First-principles data

Compound; Method; Remark; log10 of the reverse rate coefficient in s⁻¹ per surface site at 300 °C, for unit coverages of the reacting species
the reaction TiCpCl3* + Al(CH3)2Cl* → TiCpCl2* + Al(CH3)2Cl2* on Al-terminated Al3Ti(110); harmonic transition-state theory on r2SCAN+rVV10//rev-vdW-DF2; "the same calculation in rev-vdW-DF2 missed its lab check on barriers; may include the slab's own magnetism; only an estimate, as no saddle converged"; 4.9